According to PET-OMAD-S (machine-learned potential), LiSe8W6 (R-3, No. 148) has a minimum optical phonon frequency ω_min at the Γ point (imaginary modes negative) of -91.85 1/cm.
According to MS2, rhodochrosite (CMnO3) has a computed minimum direct energy gap of 3.043 eV.